According to r2SCAN+rVV10 shifted to the HSE06 gap, GdYO2Br2 (space group P4mm) has a n_∞ of 1.98, an ε_inf of 3.94, a refractive index n (λ = 589 nm) of 2.02, an optical birefringence (λ → ∞) of 0.086, a birefringence Δn at 589 nm of 0.091 and an Abbe no. of 39.
At the r2SCAN+rVV10 shifted to the HSE06 gap level, C4N5S3 (space group P-1) shows a n_∞ of 2.56, an ε_inf of 6.53, an optical birefringence (λ → ∞) of 1.419, a birefringence Δn at 589 nm of 3.518, a threshold energy for direct absorption of 1 per micrometer of 1.26 eV and a theoretical absorption onset relative to the band gap of 0.08 eV.
According to r2SCAN+rVV10 shifted to the HSE06 gap, C4H6Cl4N2Te (space group P-1) has a n_∞ of 1.84, an ε_inf of 3.39, a refractive index n (λ = 589 nm) of 1.89, an optical birefringence (λ → ∞) of 0.097, a birefringence Δn at 589 nm of 0.125 and an Abbe no. of 22.
According to r2SCAN shifted to the HSE06 gap, AcH2F6 (space group C2/m) has a n_∞ of 1.51, an ε_inf of 2.27, a refractive index n (λ = 589 nm) of 1.52, an optical birefringence (λ → ∞) of 0.201, a birefringence Δn at 589 nm of 0.228 and an Abbe no. of 36.